Simulation summary

r2SCAN+rVV10 run on a free-standing (010) film of 6 cation layers cut from polar orthorhombic (Pca21) HfO2, polar axis c, with 1 × (3 O replaced by 2 N) on each face per 26 Å² cell (remark: not checked against measurements) finished: mean metal–ligand bond distance ⟨d⟩ in metal layer 1 numbered from the surface and averaged over the two faces = 2.070 angstrom, mean metal–ligand bond distance ⟨d⟩ in metal layer 2 numbered from the surface and averaged over the two faces = 2.113 angstrom, mean metal–ligand bond distance ⟨d⟩ in metal layer 3 numbered from the surface and averaged over the two faces = 2.133 angstrom
r2SCAN+rVV10 run on freestanding (100)-oriented Hf0.5Zr0.5O2 thin film 8 cation layers thick, cut from the ferroelectric orthorhombic Pca2_1 phase, polar axis [001], Hf planes alternating with Zr planes, O → 2 F substitution at a coverage of 2 per 26 Å² on each surface (remark: not checked against measurements) finished: mean bond length in cation plane 1 from the P+ surface = 2.090 angstrom, mean bond length in cation plane 2 from the P+ surface = 2.142 angstrom, mean bond length in cation plane 3 from the P+ surface = 2.140 angstrom, mean bond length in cation plane 4 from the P+ surface = 2.140 angstrom, mean bond length in cation plane 5 from the P+ surface = 2.140 angstrom, mean bond length in cation plane 6 from the P+ surface = 2.140 angstrom
r2SCAN+rVV10 run on antipolar Pbca ZrO2 (100) slab in vacuum (7 cation layers), indices based on a 10.1 × 5.3 × 5.1 Å unit cell, bare surfaces (remark: not checked against measurements) finished: average bond length d_avg in cation layer 1 counted from the side where the vacuum level is higher = 2.077 angstrom, average bond length d_avg in cation layer 2 counted from the side where the vacuum level is higher = 2.149 angstrom, average bond length d_avg in cation layer 3 counted from the side where the vacuum level is higher = 2.127 angstrom, average bond length d_avg in cation layer 4 counted from the side where the vacuum level is higher = 2.148 angstrom, average bond length d_avg in cation layer 5 counted from the side where the vacuum level is higher = 2.153 angstrom, average bond length d_avg in cation layer 6 counted from the side where the vacuum level is higher = 2.146 angstrom